Calculated properties

| Formula | Symmetry | Theory | Volume [Å³/atom] |
|---|---|---|---|
| CaYRh2 | P4/mmm | DFT-r2SCAN | 20 |
| Ti4CBi2N | P-3m1 | DFT-r2SCAN | 16 |
| Mg4Al3 | C2/m | DFT-r2SCAN | 19 |
| V6CrAl2 | P-3m1 | DFT-r2SCAN | 14 |
| TiFeNi14 | P4/mmm | DFT-r2SCAN | 11 |
| Ca3ScTa3N8 | R-3m | DFT-r2SCAN | 13 |
| Mg2IrPd | Fm-3m | DFT-r2SCAN | 15 |
| Co8IrS8 | Fm-3m | DFT-r2SCAN | 14 |